According to PBEsol (partly with r2SCAN force constants) + T-matrix and Boltzmann transport, Mg$_\text{C}$ in cubic carbon (C) (Fd$\bar{3}$m) (charge +1, 3 unpaired electrons, no free-carrier scattering, 1e20 defects/cm³, 300 K, relaxation-time approximation) (remark: the same calculation in r2SCAN missed its lab check on dopants that give free carriers; leaves out scattering by the defect's spin or reorientation; from a small supercell, whose images affect the defect strongly) has a frequency at which the cumulative κ$_L$ reaches 50% of its total of 9.0 THz and a phonon mean free path (MFP) at which cumulative κ reaches 50% of the total of 310 nm.

According to r2SCAN + T-matrix and Boltzmann transport, Cd on C's site in 3C-SiC (F-43m) (charge +1, 3 unpaired electrons, no free-carrier scattering, 1e20 defects/cm³, 300 K, relaxation-time approximation) (remark: this method missed its lab check on dopants that give free carriers; the defect's scattering is probably a little low; leaves out scattering by the defect's spin or reorientation; may not be converged in the phonon mesh) has a frequency at which the cumulative κ$_L$ reaches 50% of its total of 4.5 THz and a phonon mean free path (MFP) at which cumulative κ reaches 50% of the total of 230 nm.

At the HSE06 (partly with r2SCAN force constants) + T-matrix and Boltzmann transport level, Fe$_\text{B}$ in cubic boron nitride (BN) (F$\bar{4}$3m) (charge +1, no free-carrier scattering, 1e20 defects/cm³, 300 K, relaxation-time approximation) (remark: the same calculation in r2SCAN missed its lab check on dopants that give free carriers; the defect's scattering is probably a little low; from a small supercell, whose images affect the defect strongly) shows a frequency at which the cumulative κ$_L$ reaches 50% of its total of 10 THz and a phonon mean free path (MFP) at which cumulative κ reaches 50% of the total of 140 nm.

According to r2SCAN + T-matrix and Boltzmann transport, a vacancy on N's site in wurtzite AlN (P63mc) (charge +3, no free-carrier scattering, 1e20 defects/cm³, 300 K, relaxation-time approximation) (remark: this method missed its lab check on dopants that give free carriers; the defect's scattering is probably a little low; a lower structure may have been missed; this charge state may not be the stable one) has a frequency at which the cumulative κ$_L$ reaches 50% of its total of 3.1 THz and a phonon mean free path (MFP) at which cumulative κ reaches 50% of the total of 590 nm.

At the PBEsol (partly with r2SCAN force constants) + T-matrix and Boltzmann transport level, Zn on Ge's site in diamond-cubic Ge (Fd-3m) (charge -2, no free-carrier scattering, 1e20 defects/cm³, 300 K, relaxation-time approximation) (remark: the same calculation in r2SCAN missed its lab check on dopants that give free carriers; the host's gap nearly or wholly closes in this functional; sensitive to a small gap between the defect's levels) shows a frequency at which the cumulative κ$_L$ reaches 50% of its total of 1.1 THz and a phonon mean free path (MFP) at which cumulative κ reaches 50% of the total of 590 nm.

According to r2SCAN + T-matrix and Boltzmann transport, Cl$_\text{As}$ in gallium(III) arsenide (GaAs) (neutral, Cl relaxed off the site, 1e20 defects/cm³, 300 K, relaxation-time approximation) (remark: this method missed its lab check; rough, as an atom is too loosely held to be harmonic) has a frequency at which the cumulative κ$_L$ reaches 50% of its total of 2.0 THz and a phonon mean free path (MFP) at which cumulative κ reaches 50% of the total of 39 nm.